r2SCAN on r2SCAN+rVV10 geometries predicts that a Co atom (in C10H8Co; bonded to 10 C, and to Co of the surface) of reacted CoCp2 (split into C10H8Co (on Co) and 2 × H (on Co)) on clean Co(0001) surface (coverage 1.19 per nm²) (remark: other products may be lower) has a ground-state partial charge on Co from Bader analysis of 0.70 e, a Q_Bader of Co (final state, incl. core-hole charge) of 0.58 e, a ground-state μ_spin(Co) of -0.29 μB, a local spin moment of Co in the presence of the core hole of -0.70 μB and a Bader electron gain ΔN of the adsorbate in response to core ionization (overestimates the transferred charge) of 1.11.
r2SCAN on r2SCAN+rVV10 geometries predicts that a surface Co atom (bonded to 7 Si, and to O of the adsorbate; 0.5 Å below the adsorbate-free surface's top heavy atom) beside reacted CF3COOH (split into OH (on Co and Si) and C2F3O (on Co and Si)) on CoSi2(111) without adsorbates, its outer trilayer consisting of one Co plane between two Si planes (coverage 0.91 per nm²) (remark: other products may be lower) has a ground-state partial charge on Co from Bader analysis of -0.74 e and a Q_Bader of Co (final state, incl. core-hole charge) of -0.50 e.